PdPtNi3 in Pm by r²SCAN => mean distance from Pt to its 12 nearest neighbours 2.677 Å, mean distance from Pd to its 12 nearest neighbours 2.645 Å
FePt2Pd2Ni3 in P2/m by r²SCAN => mean distance from Pt to its 12 nearest neighbours 2.666 Å